PET-OMat-S (machine-learned potential) run on SnGeSSe3 (space group Pm), neutral Se vacancy (site 2 of 6), 24-atom cell, from the pure elements (remark: doubtful: it includes the strain energy of another functional's geometry) finished: defect formation energy = 0.9 eV